Formula  Symmetry  Theory  Remark  Result
FeTa3  Pm-3n, No. 223  r²SCAN  -  average QTAIM atomic volume of Ta 16.7 Å³; average QTAIM atomic volume of Fe 15.7 Å³
AuCa6Sr2  Fm-3m, No. 225  r²SCAN  -  G 7.5 GPa; E-modulus 19.8 GPa; lateral contraction ratio ν 0.31; mass per unit volume 2.64 g/cc; bulk modulus B 17.5 GPa; universal anisotropy factor AU 2.4
Al5NbZr6  P2/m, No. 10  r²SCAN  -  interband ε2 at 0.5 eV 67; interband ε2 at 0.75 eV 53; interband ε2 at 1 eV 40; interband ε2 at 1.25 eV 38; interband ε2 at 1.5 eV 34; interband ε2 at 2 eV 25
Fr2S6U3  C2/m, No. 12  HSE06  -  calculated band gap 0.39 eV
Pt2Se3Zn  P-3m1, No. 164  r²SCAN  -  free-carrier plasma frequency 1.70 eV; rms band velocity at the Fermi level 4.78 ×10⁵ m/s; resistivity–mean free path product (ρλ) 90.6 ×10⁻¹⁶ Ω m²; plasma frequency along the direction where it is lowest 1.27 eV; largest intraband plasma frequency 1.88 eV; ρ × λ (best axis) 76.3 ×10⁻¹⁶ Ω m²
Na3PbIn3O8  R-3m  HSE06  -  calculated direct gap Eg^dir 3.03 eV; bandgap calculated with spin–orbit coupling (SOC) 3.01 eV; calculated minimum direct band gap with spin-orbit coupling 3.01 eV
ZrNbIr6  P4/mmm  r²SCAN  metallic, and in good metals electrons carry most of the heat  Pugh ratio (K/G) 1.62; speed of longitudinal sound waves 5.58 km/s; S-wave velocity VS 3.25 km/s; average speed of sound 3.60 km/s; Debye characteristic temperature 433 K; minimum lattice thermal conductivity 1.1 W/(m K)
C6H8FeN10O2S2  C2/c, No. 15  r²SCAN+rVV10  -  calculated energy gap Eg in the insulating spin channel 2.12 eV
CrO6PuZn  P-31c, No. 163  r²SCAN+U  -  nearest-neighbour Cr–O distance 1.96 angstrom; nearest-neighbour Pu–O distance 2.02 angstrom; nearest-neighbour Zn–O distance 2.13 angstrom
Cr4ZnGaC2  P-6m2  r²SCAN  -  size of the Ga NMR quadrupolar coupling CQ 61.9 MHz; highest ν_NQR(Ga) 31.0 MHz; C-site Vzz 0.05 ×10²¹ V/m²; (Vxx − Vyy)/Vzz at the C site 0.00
Al2Ga3Ti3  Pmmm, No. 47  r²SCAN  -  G 81.2 GPa; E-modulus 198 GPa; lateral contraction ratio ν 0.22; mass per unit volume 5.42 g/cc; bulk modulus B 118 GPa; universal anisotropy factor AU 0.15
In13Bi3  Amm2  r²SCAN  -  average QTAIM atomic volume of In 26.8 Å³; average QTAIM atomic volume of Bi 32.4 Å³